Calculated properties

calcium- and titanium-codoped wurtzite AlN, with 12.5% and 12.5% of cation sites occupied, respectively (no applied stress, one SQS realization with cell contents Al36Ca6Ti6N48) was studied in DFT (PBEsol) (remark: not checked against measurements), where its lattice constant a equals 3.226 Å and its lattice constant c equals 5.044 Å. silver substituted for nickel at the (110) twin boundary in MnP-structured NiSi (0.68 nm² per solute atom) was studied in r2SCAN meta-GGA (remark: not checked against measurements; the fracture surfaces are metastable), where its Rice-Wang change in the work of separation per solute atom (negative if embrittling) (solute at its most stable site on either fracture surface) equals -1.53 eV, its change in the work of separation per area (solute at its most stable site on either fracture surface) equals -0.36 J/m² and its free-surface segregation energy from a substitutional site in bulk NiSi (negative if bound) (solute at its most stable site on either fracture surface) equals -1.93 eV. Within r2SCAN with semicore states, an In atom (bonded to 6 O at 2.16 to 2.24 Å) in amorphous InGaZnO_x (In/Ga/Zn molar ratio 4/2/3) (defect-free quenched configuration #3) (remark: such values missed their lab check, which had only other elements; a learned potential made the glass) is found to have a quadrupole coupling C_Q of ¹¹⁵In of -126 MHz. Within ωB97M-V//ωB97X-D3(BJ), the electron-impact fragmentation of SiHCl gas into the cation SiH⁺ and the atomic anion Cl⁻ (remark: not checked against measurements) is found to have a thermochemical threshold energy at 0 K of 8.65 eV.